First-principles data

HSE06 on r²SCAN geometries gives a Ga atom (bonded to 4 O; to 5 O without the defect; 2.39 Å from the defect) at an O vacancy holding two H (charge +2; as one H on metal and a hydroxyl; the missing O was bonded to 2 In and 2 Ga; nearest metals Ga at 1.8 Å, In at 2.0 Å, Ga at 2.4 Å, In at 2.6 Å and In at 3.7 Å) in amorphous phase of InGaZnO4 (270 K/ps quench) (remark: such values missed their lab check; a learned potential made the glass) a ⁷¹Ga quadrupolar coupling constant C_Q of -12.9 MHz.